Calculations on Co5Ni5Pt2 in C2/m, #12 with r2SCAN meta-GGA yield a heat of formation of 0.0 eV atom⁻¹.

Calculations on C18H15BrO3 in P-1, #2 with r²SCAN+rVV10 yield a heat of formation of -0.2 eV atom⁻¹.

With r2SCAN meta-GGA, we obtain for Rh3Al in P63/mmc a heat of formation of -0.5 eV atom⁻¹.

With r²SCAN+rVV10, we obtain for TlTmS2 in R-3m a heat of formation of -1.7 eV atom⁻¹.

With r²SCAN+U, we obtain for Ba2FeInO6 in P4/mmm, #123 a heat of formation of -2.1 eV atom⁻¹.

Calculations on HfCoRhZn in F-43m with r2SCAN meta-GGA yield a heat of formation of -0.5 eV atom⁻¹.

With r²SCAN+rVV10, we obtain for C10H8Cu3I3N2S in P-1, #2 a heat of formation of 0.0 eV atom⁻¹.

Calculations on La2MgPt3P4 in P-4m2 with r2SCAN meta-GGA yield a heat of formation of -1.1 eV atom⁻¹.

With r²SCAN+rVV10, we obtain for Yb3P2S8 in P-3m1 a heat of formation of -1.3 eV atom⁻¹.

With r2SCAN meta-GGA, we obtain for A15 V3Sb in Pm-3n a heat of formation of -0.3 eV atom⁻¹.

With r2SCAN meta-GGA, we obtain for NaAuSn in Pnma a heat of formation of -0.4 eV atom⁻¹.

Calculations on CaYbHg2Sn2 in P3m1, #156 with r2SCAN meta-GGA yield a heat of formation of -0.6 eV atom⁻¹.